We ran PBE0-1/3 on Sr2MgNSb in P4/mmm (remark: doubtful: it includes the strain energy of another functional's geometry) and found that its energy of mixing from Sr3NSb and Mg3NSb in the Pm-3m structure is 40.58 meV/atom.

We ran r2SCAN on Mg$_3$N$_2$Sb$_2$Sr$_3$ in No. 69 (remark: doubtful: the cell and its end members may not have kept one structure) and found that its energy of mixing from Sr3NSb and Mg3NSb in the Pm-3m structure is 86.61 meV/atom.

We ran SCAN on Mg$_5$N$_2$Sb$_2$Sr in No. 139 (remark: doubtful: the cell and its end members may not have kept one structure) and found that its energy of mixing from Sr3NSb and Mg3NSb in the Pm-3m structure is 80.08 meV/atom.